amorphous HfO2 with 6.7 OH per nm², reaction O-H* + HfI4 → O-HfI3* + HI, 1.19 nm² cell, gas at 10 Pa by transition-state theory on optB88-vdW//r2SCAN+rVV10 (remark: not checked against measurements; one patch of a glass that a learned potential made; with estimated vibrations) → Arrhenius-form activation energy for release of the gaseous product from the surface at 250 °C 0.55 eV, log10 of the desorption rate constant of the gaseous product in s⁻¹ at 250 °C 10.2
gaseous SiCl3(OCH2CF3)⁻, doublet, anion of: trichloro(2,2,2-trifluoroethoxy)silane by ωB97X-D3(BJ) → Hirshfeld partial charge on silicon 0.22 e, minimum Hirshfeld charge on a single Cl atom -0.34 e, maximum Hirshfeld partial charge among the Cl atoms -0.23 e, Hirshfeld charge on the 2,2,2-trifluoroethoxo ligand -0.33 e, net Hirshfeld spin population at the Si site 0.54, lowest Hirshfeld spin population on a single Cl atom 0.06
tetragonal HfO2 (P42/nmc) with cation sites 6.25% occupied by Sc and O sites 1.56% vacant for compensation and 3.12% vacant uncompensated, zero stress, one Hf30Sc2O61 special quasirandom structure (SQS) by r2SCAN meta-GGA (remark: the same calculation in r2SCAN+rVV10 missed its lab check; the tetragonal cell is distorted, and is tetragonal only on average) → total energy relative to the ferroelectric orthorhombic phase (Pca21) 37.8 meV per formula unit
gaseous CHClBr⁻, singlet, anion of: bromochloromethyl radical by ωB97X-D3(BJ) → r(C-H) 1.102 Å, r(C-Cl) 1.868 Å, r(C-Br) 2.061 Å, angle Br-C-Cl 105 degrees, angle Br-C-H 96 degrees, angle Cl-C-H 99 degrees
gas-phase reaction SnH2(NCMe) → SnH2 + MeCN, NCMe: acetonitrile by a collision-limit estimate on CCSD(T)//PBE0-D3(BJ) (remark: not checked against measurements) → log10 k_∞ (s⁻¹), upper bound, 200 °C 10.3, log10 k_∞ (s⁻¹), upper bound, 300 °C 11.4, log10 k_∞ (s⁻¹), upper bound, 400 °C 12.1
amorphous SiO2 functionalized with 4.1 Si-CH3 groups per square nanometer, reaction Ru(tmm)(CO)3 → RuC7H6O3(CH3)* (in which the surface's Si-C bond parts, with what it took from the surface in brackets; Ru(tmm)(CO)3 = tricarbonyl(trimethylenemethane)ruthenium), simulation cell cross-section 1.45 nm² by HSE06-D3(BJ)//r2SCAN+rVV10 (remark: not checked against measurements; may include the release of crowding strain; one patch of a glass that a learned potential made; the slab may have a lower form) → energy change of reaction from isolated reactants to adsorbed products 0.02 eV
clean TiN(100) surface, reaction Ru(EtCp)2 → C14H17Ru* + H* (by C-H scission, on the surface's metal atoms; Ru(EtCp)2 = bis(ethylcyclopentadienyl)ruthenium) at a full inhibitor layer of bis(dimethylamino)dimethylsilane (bound by SiMe2(NMe2)2 → SiC4H12N* + C2H6N*; 1.1 per nm²), in-plane cell area 1.78 nm², pressure of the gas 10 Pa by transition-state theory on r2SCAN+rVV10 (remark: not checked against measurements; from a constrained structure, not a true saddle; with estimated vibrations) → Arrhenius activation energy of the surface reaction starting from the adsorbed state at 250 °C 1.48 eV, log10 of the pre-exponential factor for the reaction from the adsorbed state in s⁻¹ at 250 °C 13.5, base-10 logarithm of the unimolecular rate constant from the adsorbed state in s⁻¹ at 250 °C -0.8, log10 of the reactive sticking probability at 250 °C -12.6
HNMe2 adsorbed on GaN(0001), with OH on three in four of the top Ga atoms and H2O on the rest, 0.95 intact molecules per nm² by r2SCAN+rVV10 (remark: not checked against measurements; the slab has an unscreened polarization field; the surface is metastable, as it has a lower form; at best metastable, as a reacted form is lower in r2SCAN+rVV10) → binding energy to the surface (negative if bound) -0.73 eV
gaseous ZnMe2(SMe2), name: (dimethyl sulfide)dimethylzinc by r2SCAN-D4//ωB97X-D3(BJ) (remark: not checked against measurements) → ionisation energy (vertical) 8.21 eV, adiabatic ionization potential 7.44 eV
hexagonal ruthenium in P6_3/mmc, #194, tensile axis [0001], superimposed isotropic tension held at 2 GPa, remaining stresses relaxed, with the hydrostatically expanded crystal as the stress and strain reference by r2SCAN meta-GGA (remark: past the first instability in r2SCAN) → transverse strain perpendicular to the loading direction and to [2-1-10] at 7.5% tensile strain -1.3 %, transverse strain perpendicular to the loading direction and to [2-1-10] at 10% tensile strain -1.7 %, transverse strain perpendicular to the loading direction and to [2-1-10] at 12.5% tensile strain -2.0 %, transverse strain perpendicular to the loading direction and to [2-1-10] at 15% tensile strain -2.4 %, transverse strain perpendicular to the loading direction and to [2-1-10] at 17.5% tensile strain -2.8 %, transverse strain perpendicular to the loading direction and to [2-1-10] at 20% tensile strain -3.2 %
gas-phase dissociative ionization e⁻ + Ir(MeCp)(CO)2 → Ir(MeCp)(CO)⁺ + CO + 2 e⁻ by ωB97M-V//ωB97X-D3(BJ) (remark: not checked against measurements; far from the other functionals) → 0 K thermochemical threshold energy 9.49 eV
amorphous In-Ga-Zn-O (In:Ga:Zn = 10:1:1), In atom (neighbours O at 2.08, 2.14, 2.16, 2.24, 2.26 and 2.29 Å; nearest metal Ga at 2.99 Å; 2.6 Å from the defect) at interstitial H (charge +1; as a hydroxyl; nearest metals In at 2.6 Å, In at 2.7 Å, In at 2.7 Å, Ga at 2.9 Å and In at 3.0 Å) by LAK ΔSCF on r2SCAN geometries (remark: not checked against measurements; a learned potential made the glass; without the cell's charged background, about 0.2 eV higher per unit of positive charge) → In 3d core-level shift (CLS) from the mean In binding energy in the pristine film 0.39 eV
gaseous SiH3(StBu)⁺, doublet, cation of: (tert-butanethiolato)silane by ωB97X-D3(BJ) → Si–H distance (center to ligand) 1.473 Å, r(Si-S) 2.225 Å, H-Si-H bond angle 115 degrees, min ∠H-Si-S 102 degrees, largest angle subtended at Si by H and S 105 degrees
lone Mo atom adsorbed on Ta(110) with both in-plane lattice constants expanded by 3% by transition-state theory on PBEsol with r2SCAN+rVV10's prefactor (remark: not checked against measurements) → k_hop per path along the easiest direction (T = 25 °C) 0.52 s⁻¹, k_hop per path along the easiest direction (T = 100 °C) 200 s⁻¹, k_hop per path along the easiest direction (T = 250 °C) 180000 s⁻¹, k_hop per path along the easiest direction (T = 400 °C) 7.8e+06 s⁻¹
SiCl3CH2CHCH2 on the mixed nickel/silicon-terminated NiSi (111) surface by detailed balance with unit sticking on optB88-vdW//rev-vdW-DF2 (remark: the same calculation in rev-vdW-DF2 missed its lab check on binding energies) → lg(k_des/s⁻¹) at T = 200 °C 0.1, lg(k_des/s⁻¹) at T = 300 °C 3.4, lg(k_des/s⁻¹) at T = 400 °C 5.7
anatase TiO2 supercell of 8 formula units with 2 In and 2 Ta substituting for Ti, most favorable arrangement found, no external stress by DFT (PBEsol) (remark: the same calculation in r2SCAN+rVV10 missed its lab check; these methods wrongly put other TiO2 phases below rutile) → energy with the rutile phase taken as zero -19.0 meV per formula unit